When C on O's site next to C on O's site in monoclinic ZrO2 (space group P21/c) (charge -1, spin 1/2, on the O site with 4 Zr at a mean 2.21 Å and the O site with 3 Zr at a mean 2.09 Å, about C1 symmetry, nucleus: Zr with 6 O at 2.11 to 2.21 Å and 1 C at 2.41 Å, 2.95 Å from the atom with the most spin) is calculated with HSE06 hybrid DFT (remark: hardly checked against measurements for such a metal; this charge is never the stable one; much of the isotropic part may be the PAW potential's error; the isotropic part is numerically unsure by about 3 MHz; the orbital term is left out, and may be large; the isotropic part lacks core polarization), the isotropic ⁹¹Zr hyperfine coupling a is -38.2 MHz.